crystal	space group	system	method	remark	phonon-limited resistivity at 300 K [μΩ cm]
AgLaRu2Ge2	P4mm	-	r²SCAN	doubtful	66.8
ScCuGa2	R-3m	-	r²SCAN	-	18.9
LaAuSi2	R-3m	-	r²SCAN	-	46.2
PdAuIn4	P4/mmm	-	GGA-PBEsol	-	6.8
TaMoZnPt	Pmmm	-	r²SCAN	-	23.1
Ca2Pd3	Immm	-	GGA-PBEsol	-	9.9
Ti4MgC2P	P-6m2	-	r²SCAN	-	30.8
GeSb	Fm-3m	on the lattice of AuSb	r²SCAN	-	10.7
Zr6CdAg	Pm-3	-	GGA-PBEsol	-	55.6
Hf3TiPd2	P4mm	-	GGA-PBEsol	-	19.4
TaV	P4/nmm	superlattice period 4 + 4	GGA-PBEsol	-	25.3
LaTiSi3	P6_3/mmc	-	GGA-PBEsol	-	26.1
BaNiSnGe2	I4mm	-	r²SCAN	-	18.5
YTiRuAg	P4mm	-	GGA-PBEsol	-	36.8
ScHfP2	P4/mmm	-	GGA-PBEsol	-	15.3
Ti2Si	P-62m	-	r²SCAN	-	27.9
TiMg	P4/nmm	-	GGA-PBEsol	-	27.3
Ti3ZnAl3Si2	P-62m	-	GGA-PBEsol	doubtful	130.7
Y2Cu3Al	Cm	-	GGA-PBEsol	-	49.0
ScNi4Ga	F-43m	-	GGA-PBEsol	-	47.6
MoTaNbAl9	Fmm2	-	r²SCAN	-	66.1
NiSnTe2	R-3m	-	r²SCAN	-	17.0
MoNiAs	P-62m	-	r²SCAN	-	107.8
ordered Hf0.5Ti0.5Al2	F-43m	-	r²SCAN	doubtful	26.1
Hf2Sn	I4/mcm	-	r²SCAN	-	40.1
Nb4W3Al	Pmmm	-	r²SCAN	-	17.7
Pd5CdSe	P4/mmm	-	GGA-PBEsol	-	21.1
Zr4RhGa	I422	-	GGA-PBEsol	-	69.1
CdTi2Mo	P4/mmm	at the lattice parameters of MgTi2Mo	GGA-PBEsol	-	44.4
Cu6InSn	P-6m2	-	GGA-PBEsol	-	6.7
MgV4AlC2	P-6m2	-	GGA-PBEsol	-	34.0
Ru4Zn2GaGe	P4/mmm	-	GGA-PBEsol	-	14.3